Calculated properties

At the r2SCAN+rVV10 level, Na3BaSr2Bi3 [Amm2] shows a mean Bader charge (Na) of 0.77 e, a mean Bader charge (Ba) of 1.22 e, a mean Bader charge (Sr) of 1.37 e and a mean Bader charge (Bi) of -2.09 e.